Sc2TeS (P63/mmc, No. 194) | LAK | average volume per atom: 21.8 Å3/atom
Hg2MgS3 (Imm2, No. 44) | r2SCAN meta-GGA | a: 4.144 Å | b-axis lattice constant: 12.37 Å | c-axis lattice parameter: 5.810 Å | ρ_calc: 5.818 g/cm3 | average nearest-neighbor distance: 2.488 Å
SnGe4Si (Imm2, No. 44) | MACE-MPA-0 (machine-learned potential) | average volume per atom: 24.5 Å3/atom
In4GeP2S (I-42m, No. 121) | HSE06 hybrid DFT (remark: doubtful) | hole effective mass (harmonic mean over directions): 0.250 m0
VW3CN3 (P3m1) | HSE06 hybrid DFT | formation energy per atom: -0.34 eV/atom
Zn4CdMgO6 (P3m1, No. 156) | mBJ | hole effective mass (harmonic mean over directions): 1.362 m0
Ga2Mg6Ca3Sr (R3m, No. 160) | r2SCAN meta-GGA | formation energy per atom: -0.21 eV/atom
TaGeP (P4/nmm) | r2SCAN meta-GGA | formation energy per atom: -0.48 eV/atom
AlPd2Mg6 (P-3m1, No. 164) | TM | average volume per atom: 17.7 Å3/atom
HfZr3Pd2 (P4mm) | r2SCAN meta-GGA | ρ_calc: 9.277 g/cm3 | average nearest-neighbor distance: 2.888 Å | a: 3.315 Å | c-axis lattice parameter: 10.83 Å | average nearest-neighbor distance at the 12-coordinate Pd site: 3.035 Å
double perovskite La2MgGeO6, uniaxial [11-20] strain of +2% | HSE06 hybrid DFT | average volume per atom: 11.8 Å3/atom
AlB2P2As (I-4m2), +3% biaxial strain in the (100) plane | DFT (PBEsol) | average volume per atom: 15.7 Å3/atom
nickel monoboride (NiB) (Cmcm, No. 63), uniaxial [010] strain of -1.5% | HSE06 hybrid DFT | calculated bandgap energy: 0.00 eV; vs lab value: unstrained NiB (Cmcm): band gap 0 eV (metallic, no gap)
ScCaS2 (P4/mmm, No. 123), keeping the CaYS2 lattice | DFT (PBEsol) | resistivity–mean free path product in the basal plane: 16.56 10⁻¹⁶ Ω m² | ρλ figure of merit for c-axis transport: 18.00 10⁻¹⁶ Ω m²
indium sulfide (In2S3) (R-3c, No. 167), biaxially strained by +1% in the (10-10) plane | DFT (PBEsol) | calculated min. direct gap: 0.563 eV; vs lab value: unstrained In2S3 (β, I41/amd): smallest direct gap 2.03 eV (300 K, optical)
Cd3MgS4 (P3m1, No. 156), uniaxial [0001] strain of +1.5% | PET-OMAD-S+D3(BJ) (machine-learned potential) | average volume per atom: 23.6 Å3/atom